Simulation summary

1. single Cu adatom on the W_0.75Mn_0.25 top layer of W(110): r²SCAN+rVV10 (remark: not checked against measurements; the added element's arrangement is assumed) hopping diffusion barrier E_hop along the lowest-barrier direction 0.408 eV
2. single tantalum atom on the (0001) face of ruthenium: PBEsol (remark: the same calculation in r2SCAN+rVV10 missed its lab check on barriers) hopping diffusion barrier E_hop along the lowest-barrier direction 0.535 eV
3. single Mo adatom on the Co_0.75Ag_0.25 top layer of Co(0001): RPBE (remark: not checked against measurements; functionals disagree on its spin; the added element's arrangement is assumed) hopping diffusion barrier E_hop along the lowest-barrier direction 1.223 eV, exchange diffusion barrier with a surface atom 0.975 eV
4. individual Cu adatom on Ir(111) in the presence of 0.25 ML of coadsorbed O: r²SCAN+rVV10 (remark: not checked against measurements; the added element's arrangement is assumed) hopping diffusion barrier E_hop along the lowest-barrier direction 0.304 eV